Calculated properties

Formula	Space group	Case	Method	Remark	Result	lab value
orthorhombic V2P (divanadium phosphide)	Pnnm, No. 58	NSP calculation	r²SCAN	-	K0 209 GPa	-
tetragonal thallium indium diselenide	-	-	HSE	-	theoretical bandgap energy 1.1 eV	band gap = 1.22 eV (single crystal, 300 K, indirect)
rhombohedral Mg5Mn3O8 (magnesium manganese oxide)	R-3m, No. 166	double counting: following, bands: pbesol, kelvin: 600	PBEsol+DMFT at 600 K, paramagnetic	-	Eg (DMFT, paramagnetic) 4.5 eV; largest persistent on-site moment along one axis in the paramagnetic DMFT solution 4.85 μ_B; maximum DMFT instantaneous local moment √⟨m_z²⟩ 4.86 μ_B	-
MnRu3Ge6	Pcc2	-	r²SCAN	-	maximum on-site magnetic moment 2.51 μ_B; magnetisation μ0M 0.00 T; magnitude of the spin polarization at the Fermi level 0.00 %; E(lowest non-FM order) − E(FM) -80 meV per magnetic atom	-
tetragonal PCl5 (phosphorus pentachloride)	P4/nmm, No. 129	(102) facet	r2SCAN+rVV10	perhaps lowered by a distortion	surface formation energy 0.2 J/m²	-
orthorhombic intermetallic V2PdAu2	Immm, No. 71	-	r²SCAN	-	maximum on-site magnetic moment 2.12 μ_B; magnetisation μ0M 0.00 T; magnitude of the spin polarization at the Fermi level 0.00 %; E(lowest non-FM order) − E(FM) -172 meV per magnetic atom	-
trigonal Cr2N (dichromium nitride)	P-31m, No. 162	(21-31) facet	r²SCAN	-	work function φ 4.1 eV	Cr2N (P-31m): work function = 3.45 eV (film, 298 K, ion-plasma coating on steel, glow-discharge cleaned, contact potential difference)
La2NbO4	P2/m	-	r²SCAN	-	mass density 6.44 g/cm^3; energy above the lowest-energy combination of other phases 97 meV per atom; atomisation energy per atom 6.87 eV per atom; density of states at the Fermi level 0.10 per eV per atom	-
monoclinic Ti2WO7 (titanium tungsten oxide)	P21/c, No. 14	-	r2SCAN+rVV10	-	mass density 5.99 g/cm^3; energy above the lowest-energy combination of other phases 21 meV per atom; atomisation energy per atom 6.76 eV per atom	-
BaTi2Sb2	I4/mmm	-	r²SCAN	-	E_f -0.8 eV per atom	-
monoclinic Ru2Ag3As5 (ruthenium silver arsenide)	P21/c, No. 14	-	r2SCAN+rVV10	-	E_f -0.2 eV per atom	-
orthorhombic Cs2LaF5 (cesium lanthanum fluoride)	Pnma, No. 62	(101) facet	r²SCAN	-	surface formation energy 0.2 J/m²	-
triclinic AgFe4F14 (silver iron fluoride)	P-1, No. 2	-	r2SCAN+U	-	magnetic moment 0.0 μB/atom	-
triclinic RbNdTa2O6 (rubidium neodymium tantalum oxide)	P-1, No. 2	-	r²SCAN	-	average volume per atom 17 Å3/atom	-
trigonal AsCuSeTe	P3m1, No. 156	-	r2SCAN+rVV10	-	average volume per atom 23 Å3/atom	-
tetragonal Sr4CuO5 (strontium copper oxide)	P42/mmc, No. 131	-	r²SCAN	-	maximum on-site magnetic moment 0.47 μ_B; magnetisation μ0M 0.00 T; E(lowest non-FM order) − E(FM) -93 meV per magnetic atom	-